{"formula": "pristine Co(0001)", "case": "surface Co atom (bonded to 9 Co, and to O and Cl of the adsorbate; 0.2 Å above the adsorbate-free surface's top heavy atom) beside intact adsorbed MoOCl4, adsorption density 1.19 nm⁻²", "xc": "PBEsol ΔSCF on r2SCAN+rVV10 geometries", "remark": "its lab check passed, but had no case like this; at best metastable, as a reacted form is lower; about the mean of a spin-split line", "ΔBE(Co 2p3/2) vs. the substrate peak [eV]": -0.18}